First-principles data

- RuCo$_{2}$GeSi$_{2}$ in P4mm, (110) facet, 6.1 Å thick: r2SCAN meta-GGA (remark: doubtful) surface energy 1.18 J/m²